DFT results

ordered AgCl0.8Br0.2 [C2/m], +3% biaxial strain in the (001) plane by DFT-PBEsol -> theoretical direct gap E_g,dir 0.977 eV
Sr2BiNbO6 [Pmm2], at 12 GPa by DFT-PBE (remark: doubtful: the gap is so narrow that the bands may be crossed or inverted) -> theoretical direct gap E_g,dir 0.653 eV
cubic perovskite cesium tin tribromide by DFT-PBEsol -> hole effective mass (harmonic mean over directions) 0.040 m0
ordered In0.5Ga0.5Se0.5Te0.5 [Cm] by PBE+D3(BJ) -> theoretical direct gap E_g,dir 0.145 eV
zinc-blende indium(III) arsenide [F-43m], +4.5% shear strain between [001] and [110] by PET-OMat-S (machine-learned potential) -> lowest Γ-point phonon frequency excluding acoustic modes (imaginary reported as negative) 194.3 cm^-1
PbGe2SiO8 [Pmmm] by SevenNet-l3i5 (machine-learned potential) -> volume 10.5 Å³/atom
PtMoSe4, sheet by DFT-PBEsol -> work function Φ 4.73 eV
PtPdNi2Si4 [Pm], +1.5% uniaxial strain along [010] by DFT-PBEsol -> largest Si–ligand distance in the first coordination shell 2.751 Å, mean lateral strain ε_lat -0.572 %
WTi2VO8 [C222], +2.4% uniaxial strain along [010] by SCAN -> net magnetic moment μ 0.24 μB per atom
CaCdI4 [P2/m] by PBE+D4 -> polycrystalline shear modulus in the Voigt-Reuss-Hill approximation 8.24 GPa, Young's modulus (Voigt–Reuss–Hill average) 21.08 GPa, polycrystalline Poisson's ratio ν (Hill average) 0.278
silicon carbide [R-3m] by DFT-PBE -> density 3.002 g cm⁻³, avg. NN distance r_NN 1.762 Å, cell length a 3.097 Å, c-axis lattice parameter 16.02 Å, mean C-site bond distance (CN = 4) 1.836 Å; vs measured: SiC (6H, P63mc): density 3.22 g/cm³ (ceramic, hot pressed, 92% 6H with minor other polytypes, minimal porosity)
BaHfInSi2 [Cmmm], at 1.5 GPa by DFT-PBE -> volume 23.9 Å³/atom
nickel dibromide, sheet by hybrid DFT (HSE06) -> highest spin moment of any atom 1.568 μ_B
lithium sulphate [Fddd] by DFT-PBE (remark: doubtful) -> hole effective mass (harmonic mean over directions) 4.646 m0
VNi3Te8, sheet, +2.25% biaxial strain in its plane by DFT-PBEsol -> net magnetic moment μ 0.12 μB per atom
TiWGe [P-62m] by DFT-PBEsol -> N(E) within ~0.2 eV of E_F 0.894 states/eV per atom
SrAlSn [P-6m2] by DFT-PBEsol -> N(E) within ~0.2 eV of E_F 0.382 states/eV per atom, average v_F 6.544 10⁵ m/s, polycrystalline shear modulus in the Voigt-Reuss-Hill approximation 30.04 GPa, Young's modulus (Voigt–Reuss–Hill average) 73.11 GPa, elastic stiffness c11 103.4 GPa, elastic stiffness c12 43.41 GPa
Al2NP [P-4m2] by MACE-MPA-0 (machine-learned potential) (remark: without LO-TO splitting) -> top zone-centre optical mode 532 cm^-1
ordered In0.5Ga0.5P0.75As0.25 [R3m], +3% biaxial strain in the (0001) plane, other dimensions held by PET-OMat-S+D3(BJ) (machine-learned potential) -> strain-induced change in total energy 19.24 meV/atom, mean in-plane normal stress in the tension-positive convention 4.122 GPa
HfSSe, sheet, +1.5% biaxial strain in its plane by DFT (LDA) (remark: doubtful) -> valence band maximum below the vacuum level 5.90 eV
FePtNi6 [Fm-3m], -1.5% uniaxial strain along [111] by DFT-PBEsol -> net magnetic moment μ 0.86 μB per atom
CdZn2P2 [P-42m] by DFT-PBEsol -> cell length a 5.752 Å, c-axis lattice parameter 5.877 Å, density 5.211 g cm⁻³, avg. NN distance r_NN 2.477 Å
ordered Sn0.25Si0.75 [Pmma], +1.5% uniaxial strain along [010] by GFN1-xTB (tight binding) -> volume 24.4 Å³/atom
InBAlN3 [P21], -3.6% uniaxial strain along [010] by DFT-PBEsol -> strain-induced change in total energy 12.50 meV/atom, longitudinal stress in uniaxial tension (+) or compression (−) -10.87 GPa